Compound & System & Functional & Remark & Electron affinity [eV] \\
\hline
HfO2 & sheet, +1.2% biaxial strain in its plane & GGA-PBE & - & 2.87 \\
As2Se3 & sheet & r²SCAN & - & 4.51 \\
Bi₂S₃ & sheet, -1% biaxial strain in its plane & SCAN & - & 4.38 \\
SnSiS₂Se₂ & sheet, +1.2% biaxial strain in its plane & SCAN & doubtful & 5.59 \\
CdSc₂Se₄ & sheet, on the lattice of MgSc2Se4 & GGA-PBE & - & 4.20 \\
GeBiSbTe₄ & sheet & DFT-LDA & doubtful & 5.20 \\
Al₆Se₅S & sheet & GGA-PBE & - & 3.87 \\
HfSeTe & sheet & DFT-LDA & doubtful & 5.46 \\
HfPtSe₄ & sheet & GGA-PBEsol & - & 4.62 \\
BiSBr & sheet & HSEsol & - & 4.98 \\
TiBr₂ & sheet, +2.4% uniaxial strain along a shortest lattice vector, other dimensions held & GGA-PBEsol & - & 4.10 \\
Sb₂Se₃ & sheet & MS2 & - & 4.44 \\